Computed values

Sn2Ti2CeSb in P4mm, no. 99, in the CeTi2Ge2Sb lattice by PBE (remark: doubtful) => electronic density of states near the Fermi level (within about 0.2 eV) 1.763 states/eV per atom
SnCoH3 in Cmcm, no. 63 by rev-vdW-DF2 => electronic density of states near the Fermi level (within about 0.2 eV) 0.442 states/eV per atom